Fe<sub>6</sub>Nb<sub>2</sub>B (space group I4/mmm, no. 139) by DFT-r2SCAN → net magnetization 0.00 μB/atom
MoTiBa<sub>2</sub>O<sub>6</sub> (space group I4/mmm, no. 139) by r²SCAN+U → net magnetization 0.00 μB/atom
Bi4MnSe7 (space group Cm) by r²SCAN+rVV10 → net magnetization 0.00 μB/atom
CoYC (space group P4/mmm, no. 123) by DFT-r2SCAN → net magnetization 0.00 μB/atom
Fe<sub>4</sub>CuLa<sub>3</sub>Sr<sub>2</sub>O<sub>15</sub> (space group R-3m, no. 166) by r²SCAN+U → net magnetization 0.64 μB/atom
Y2Cu2O5 (space group C2/m) by DFT-r2SCAN → net magnetization 0.00 μB/atom
TiMn<sub>2</sub>S<sub>4</sub> (space group C2/m, no. 12) by DFT-r2SCAN → net magnetization 0.00 μB/atom
ordered HfCoIrIn<sub>0.5</sub>Ga<sub>0.5</sub> (space group P-4m2, no. 115) by DFT-r2SCAN → net magnetization 0.00 μB/atom
NpCdKCl<sub>6</sub> (space group P-31c, no. 163) by r²SCAN+U → net magnetization 0.44 μB/atom
Sn<sub>3</sub>Fe<sub>2</sub>Ti<sub>3</sub> (space group P-62m, no. 189) by DFT-r2SCAN → net magnetization 0.00 μB/atom
C<sub>8</sub>H<sub>10</sub>Cl<sub>2</sub>MnN<sub>4</sub>O<sub>2</sub> (space group C2/c, no. 15) by r²SCAN+rVV10 → net magnetization 0.00 μB/atom
Zn<sub>3</sub>Rh<sub>4</sub>Ni (space group Pmmm, no. 47) by DFT-r2SCAN → net magnetization 0.00 μB/atom